DFT results

interstitial H in amorphous In-Zn-O with an In/Zn atomic ratio of 1/2 by HSE06 hybrid DFT (remark: a learned potential made the glass; not checked against measurements; only 5 of 28 sites gave a value; in r2SCAN it would probably ionise first at some sites; a larger cell would probably lower r2SCAN's barrier at most sites) → std. dev. over sites of the lowest single-hop barrier, H from metal to hydroxyl, charge -1 0.14 eV
interstitial O in amorphous In-Zn-O with an In/Zn atomic ratio of 5/1, at a site where it rests at charge 0 as a peroxide ion, with O bonded to In at 2.31 Å, In at 2.36 Å, In at 2.42 Å, and O bonded to Zn at 2.06 Å, In at 2.20 Å, In at 2.39 Å by HISS (remark: a learned potential made the glass; not checked against measurements, and a related check on crystals missed; a single hole may be bound too weakly; one site in one model; a lower form of another sort isn't counted) → effective correlation energy U_eff -1.72 eV
one adsorbed Cu atom on an Pt(111) substrate by DFT (PBEsol) (remark: the same calculation in r2SCAN+rVV10 missed its lab check on metal adatoms) → atomic adsorption energy with respect to the isolated atom (negative means binding) -3.600 eV
Ir(acac) adsorbed on Ir(111), acac: acetylacetonate by r2SCAN+rVV10//rev-vdW-DF2 (remark: the same calculation in rev-vdW-DF2 missed its lab check) → formation energy referenced to solid Ir and gas-phase CH₄, H₂O and H₂ 5.90 eV
methylated a-SiO₂ slab modeling SiOCH, bearing 2.8 Si-CH₃ groups and 1.4 OH groups per nm², bis(dimethylamino)dimethylsilane adsorbed, 1.45 nm² cell by optB88-vdW//r2SCAN+rVV10 (remark: not checked against measurements; one patch of a glass that a learned potential made; the slab may have a lower form) → molecular E_ads, negative for exothermic adsorption -1.10 eV
a-In–Ga–Zn–O with cation ratio In:Ga:Zn = 2:1:1, O vacancy holding one H (charge 0; as H on metal; the missing O was bonded to 3 In and 1 Ga; nearest metals In at 1.8 Å, In at 2.4 Å, Ga at 2.5 Å, In at 3.5 Å and In at 3.6 Å) by r2SCAN meta-GGA (remark: not checked against measurements; a learned potential made the glass; this form is never the stable one in HSE06) → rms EPR linewidth ΔB_rms (whole pattern, In, Ga and H hyperfine structure) 42.9 mT, standard deviation of the full EPR spectrum due to In, Ga and H hyperfine splittings excluding the largest-contributing nucleus 17.9 mT, PR_spin (fraction of cell, ≈170 atoms) 0.041
TiI₃(ads) on TiSi₂(021) (C49 structure, Si termination, a < c < b) by rev-vdW-DF2 → adsorption zero-point energy difference, adsorbed minus free state 0.02 eV, q_Bader(ads) -0.08 e, ΔΦ (after minus before adsorption) at one adsorbate per 1.36 nm² 0.05 eV, highest adsorbate normal-mode frequency (harmonic approximation) 256 cm^-1
adsorbate-free GaSb(110), reaction P (adatom) + Sb (top layer) → P (top layer) + Sb (adatom) (an adatom's exchange into the top layer), 1.58 nm² cell by HSE06-D3(BJ)//r2SCAN+rVV10 (remark: not checked against measurements) → reaction energy -0.18 eV
gas-phase ligand-exchange reaction Ga(C₂H₅)₃ + BH₃ → GaH(C₂H₅)₂ + BH₂CH₂CH₃ by ωB97X-D3(BJ) → length of the newly formed Ga–H bond in the first product 1.58 Å, Ga–H Mayer bond order in the first product (new bond) 0.95, q_Ga (Hirshfeld, product 1) 0.46 e, new B–C bond length in the second product 1.56 Å, MBO(B–C) for the new bond in the second product 1.10, Hirshfeld atomic charge of B in the second reaction product 0.17 e
Ge (Fd3̄m, #227), Ge-site In at the (111) ISF, charge 0, with its carrier, as in a heavily doped crystal by r2SCAN (VASP) (remark: not checked against measurements) → segregation energy at the site closest to the fault plane (negative = bound) -0.101 eV
gas-phase dissociative ionization e⁻ + MoOCl(OtBu) → MoOCl⁺ + OtBu + 2 e⁻ by ωB97M-V//ωB97X-D3(BJ) (remark: not checked against measurements) → thermodynamic energy threshold E_thr at 0 K 12.50 eV
Si (Fd3̄m, #227), H interstitial at the (111) CTB, charge +1, relative to its lowest site in the bulk by r2SCAN (VASP) (remark: not checked against measurements) → relative energy of the site adjacent to 2 silicon atoms at a distance of 0.0 Å from the middle of the fault -0.057 eV, relative energy of the site adjacent to 1 silicon atoms at a distance of 0.3 Å from the middle of the fault 0.812 eV, relative energy of the site adjacent to 2 silicon atoms at a distance of 1.6 Å from the middle of the fault 0.004 eV, relative energy of the site adjacent to 2 silicon atoms at a distance of 3.1 Å from the middle of the fault 0.017 eV, relative energy of the site adjacent to 2 silicon atoms at a distance of 4.7 Å from the middle of the fault 0.006 eV, relative energy of the site adjacent to 2 silicon atoms at a distance of 7.9 Å from the middle of the fault 0.009 eV
clean Mo(110), reaction Ru(tmm)(CO)3 → Ru(tmm)(CO)3* (between the inhibitors; Ru(tmm)(CO)3 = tricarbonyl(trimethylenemethane)ruthenium) at a full inhibitor layer of (dimethylamino)trimethylsilane (bound by SiMe3(NMe2) → SiC5H14N* + ½ H2; 2.0 per nm²), 1.54 nm² cell by r2SCAN+rVV10 (remark: not checked against measurements; the inhibitors move aside, over an unknown barrier; the top may be a constrained point on the way into the layer) → ETS relative to the separated reactants 0.24 eV
SiBCN (amorphous, 8 at% H, model formula Si₂₈B₂₄N₅₄C₈H₁₀), reaction B-C + NH3 → B-NH2 + H-C of one molecule with one B-C bond, at one 1.62 Å bond picked as typical, with the attacked B bonded to 2 N and 1 C, and the leaving C to 3 B and 1 Si at angles of 104°, 113° and 133° to the bond by PBE0-D3(BJ) on r2SCAN+rVV10 geometries (remark: not checked against measurements; the glass is a bond-switching model; other bonds change too; this glass's gap and easiest reactions may be those of defects) → initial-state energy (molecule next to the bond) referenced to the free gas and the bare glass -0.99 eV
hydroxylated anatase TiO2(001), with 4.7 terminal OH per nm², C atom (in C11H24HfN3; bonded to H, 2 C and Hf; one of 5 alike) of reacted HfCp(NMe2)3 (turned into C11H24HfN3 (with H from the slab, on O)), coverage 0.78 per nm² by r2SCAN ΔSCF on r2SCAN+rVV10 geometries (remark: not checked against measurements; the real surface's full reconstruction is left out; other products may be lower) → carbon 1s core-electron binding energy shift (ΔCEBE) relative to C bonded to H, 2 C and Hf in tris(dimethylamino)cyclopentadienyl hafnium vapor -0.17 eV, initial-state part of the C 1s shift (relative to C bonded to H, 2 C and Hf in gaseous HfCp(NMe2)3) 0.71 eV, final-state (screening) part of the C 1s shift (relative to C bonded to H, 2 C and Hf in gaseous HfCp(NMe2)3) -0.88 eV
amorphous form of InGaZnO₄, O atom (neighbours Ga at 1.81 Å (which has 4 O), Zn at 1.96 Å (4 O), In at 2.00 Å (4 O); 2.56 Å from the defect) at an O vacancy (charge +2; the missing O was bonded to 2 In and 1 Zn; nearest metals In at 2.0 Å, In at 2.1 Å, Zn at 2.8 Å, Zn at 3.5 Å and Ga at 3.6 Å) by r2SCAN with a full core hole (remark: such values missed their lab check; a learned potential made the glass; includes a lasting rearrangement of the glass) → ΔE_onset (O K-edge XAS, relative to the same atom without the defect) -0.83 eV, shift in the center of gravity of the O K-edge absorption relative to the same atom without the defect -0.04 eV
clean Ru(0001), reaction RuCpEt(CO)2 → C9H9O2Ru* + H* (by C-H scission; RuCpEt(CO)2 = dicarbonyl(cyclopentadienyl)(ethyl)ruthenium) at a full inhibitor layer of acetylacetone (enol) (bound by Hacac → C5H7O2* + ½ H2; 2.5 per nm²), less one molecule per cell,, 1.57 nm² cell, gas at 10 Pa by transition-state theory on optB88-vdW//r2SCAN+rVV10 (remark: not checked against measurements; with estimated vibrations) → Arrhenius activation energy for reaction from the adsorbed state (250 °C) 0.47 eV, log10 k_fwd (k_fwd in s⁻¹, adsorbed reactant) at 250 °C 6.5, log10 of the reverse rate constant in s⁻¹ at 250 °C 8.2, log10 of the reaction probability per impingement at T = 250 °C -3.0
amorphous carbon-doped silicon oxide (SiCOH) with a methyl/Si molar ratio of unity (represented by Si₂₂C₂₂O₃₃H₆₆), reaction Si-CH3 + NH3 → Si-NH2 + CH4 of one molecule with one Si-CH3 bond, at one 1.84 Å bond picked as typical, with the attacked Si bonded to 3 O and 1 C, and the leaving C to 3 H and 1 Si at angles of 109°, 111° and 113° to the bond by rev-vdW-DF2 on r2SCAN+rVV10 geometries (remark: barely checked against measurements; the glass is a bond-switching model; probably about 0.2 eV too low, to judge by coupled cluster on molecules) → ΔE‡ (relative to the separated gas molecule and glass) 2.25 eV
the reaction ScCp3* + H* → ScCp2* + CpH* on Al/Sc-terminated Al3Sc(111) by rev-vdW-DF2 (remark: this method puts whole depositions too far uphill) → energy change of the surface reaction, each species adsorbed on its own -0.03 eV
β-Si₃N₄(0001) with surface group densities of 6.0 nm⁻² (OH) and 6.0 nm⁻² (NH), reaction C3H9OSi* + H* → C3H10OSi at a full inhibitor layer of (dimethylamino)trimethylsilane (bound by SiMe3(NMe2) + H* → SiC3H9* + C2H7N; 2.0 per nm²), 1.50 nm² cell by transition-state theory on ωB97M-V//r2SCAN+rVV10 (remark: r2SCAN+rVV10 missed its lab check on layers' densities and losses; no saddle was found; the product isn't quite the equation's; the slab has a lower form) → log10 of net reaction events per site per second at 150 °C, disregarding competing reactions -32.4, log10 of net reaction events per site per second at 250 °C, disregarding competing reactions -22.6, log10 of net reaction events per site per second at 350 °C, disregarding competing reactions -15.9, log10 of net reaction events per site per second at 450 °C, disregarding competing reactions -11.1
wurtzite ZnO (P63mc), vacancy of O next to a vacancy of Zn, charge +2, spin 1, about Cs symmetry by DD-PBE0 on HSE06 geometries → summed spin population Σρ(O) 1.95 electrons, summed spin population Σρ(Zn) 0.05 electrons
pristine NiAl(110), C atom (bonded to H and 2 C, and to Ni of the surface) of intact adsorbed MgCp2, coverage 1.08 per nm² by r2SCAN+rVV10 (remark: partly dissociated, with a bond stretched by over 18%) → d(C–H) 1.09 Å, lower end of the C–C bond-length range 1.43 Å, C-C bond length (max) 1.45 Å, interatomic distance of the C-Ni bond (adsorbate to substrate) 2.13 Å, height z (z = 0 at the top heavy atom of the adsorbate-free surface) 2.1 Å
HNEt2 adsorbed on hydroxylated monoclinic ZrO2(-111), with 4.5 bridging OH per nm², coverage 0.75 per nm², intact by r2SCAN+rVV10 → total Bader charge summed over the adsorbate atoms, net of nuclear charge 0.05 e, vacuum-level change caused by the adsorbate -0.46 eV
the aqueous cleavage of the Ta-O bond of TaO(OH)2-OTaO(OH)2 (a cluster model of Ta2O5) by HBr, 3 further explicit waters, etchant at 1 mol/L, its parts already together, a path on which the metal first binds the new group by ωB97M-V/SMD//B3LYP-D4 (remark: this method missed its lab check; the metal has fewer neighbors than in many solids, so may react far more easily than its film; the metal may hold too few waters; ωB97M-V's barriers on metals are below measured ones; forms with a further bridge, which can be much lower, were left out) → Δ‡G at 25 °C (greatest increase from the reactants or any preceding local minimum, counting those off the path) 60.9 kJ/mol, base-10 logarithm of the per-bond Eyring rate in s⁻¹ at 25 °C and a pre-associated etchant concentration of 1 mol L⁻¹ 2.1
monoclinic (P21/c) HfO2 with uncompensated vacancies on 1.56% of the O sites, clamped to the polar phase's (111) plane at 0% biaxial strain, in its own lowest orientation, Hf32O63 cell by r2SCAN meta-GGA (remark: not checked against measurements; the monoclinic phase is strongly distorted) → tr(ε^S)/3 (static, relative) 24.7, static out-of-plane κ at fixed strain, long axis ≈55° and twofold axis ≈55° from the film normal, normal within its acute angle 20.3, mean high-frequency relative permittivity 4.68, smallest principal value of εr^S (static) 15.3, middle principal static relative permittivity at fixed strain 22.6, ε_max^S (static, largest principal value) 36.2
4H-SiC (P6₃mc, #186), substitutional iron on the silicon site, in its lowest form at each charge by HSE06 hybrid DFT (remark: not checked against measurements) → lowest principal elastic dipole moment at charge 0 (positive sign: defect expands the lattice) -0.8 eV, intermediate eigenvalue of the elastic dipole tensor in charge state 0 (positive for lattice expansion) 7.2 eV, highest principal component of the elastic dipole tensor, P_max (charge state 0, positive for expansion of the host) 7.7 eV
pristine TiN(100), reaction RuO4 → RuO3* + O* at a full inhibitor layer of CF3COOH (bound by CF3COOH → C2O2F3* + ½ H2; 5.6 per nm²), less one molecule per cell,, 1.78 nm² cell, gas at 10 Pa by transition-state theory on optB88-vdW//r2SCAN+rVV10 (remark: not checked against measurements; with estimated vibrations) → Arrhenius activation energy for reaction from the adsorbed state (250 °C) 0.96 eV, log10 k_fwd (k_fwd in s⁻¹, adsorbed reactant) at 250 °C 4.0, log10 of the reverse rate constant in s⁻¹ at 250 °C 9.9, log10 of the forward rate per site in s⁻¹ at 250 °C, ignoring the reverse reaction 3.8
amorphous Si₃₆N₂₂C₂₈H₅₄ (SiCN:H, [H] = 39 at.%), reaction Si-CH3 + HCl → Si-Cl + CH4 of one molecule with one Si-CH3 bond, at one 1.87 Å bond picked for a low transition state, with the attacked Si bonded to 1 N and 3 C, and the leaving C to 3 H and 1 Si at angles of 111°, 111° and 112° to the bond by r2SCAN+rVV10 (remark: not checked against measurements; the glass is a bond-switching model) → initial-state energy (molecule next to the bond) referenced to the free gas and the bare glass -0.28 eV
added Ag atom in a-SiO₂, mean over cells' lowest sites by r2SCAN+rVV10 on r2SCAN geometries (remark: not checked against measurements; a learned potential made the glass) → charge-state transition level (+1/0) referenced to the VBM 4.18 eV, charge-state transition level (0/−1) referenced to the VBM 4.92 eV
a-In–Ga–Zn–O with cation ratio In:Ga:Zn = 1:1:4, Zn atom (bonded to 4 O and 1 H; to 5 O without the defect; 1.78 Å from the defect) at interstitial H (charge -1; as H on metal; nearest metals Zn at 1.6 Å, Zn at 1.8 Å, In at 2.9 Å, Zn at 3.0 Å and In at 3.3 Å) by r2SCAN meta-GGA (remark: not checked against measurements; a learned potential made the glass; usually not the lowest form at this charge; without the cell's charged background, about 0.2 eV higher per unit of positive charge; with the core hole its sign may differ) → initial-state Zn 1s binding energy relative to the average for zinc in the defect-free film 0.24 eV, initial-state contribution to the Zn 1s binding energy shift, referenced to the same atom with no defect present -0.03 eV
wurtzite GaN with Lu on 33.3% of the cation sites, (0001) film at -3% biaxial strain, one quasi-random Ga32Lu16N48 cell by r2SCAN+rVV10 → volume/cation 24.92 Å3, ratio of lattice constants c/a 1.665, mean u parameter 0.3744, average in-plane stress (positive = tensile, negative = compressive) -8.6 GPa
amorphous form of Ga₂O₃, O atom (neighbours Ga at 1.82 Å (which has 4 O), Ga at 1.84 Å (5 O), Ga at 1.85 Å (4 O)), defect-free, quenched sample 1 by r2SCAN meta-GGA (remark: not checked against measurements; a learned potential made the glass) → initial-state O 1s binding energy relative to the average for oxygen in the defect-free film 0.29 eV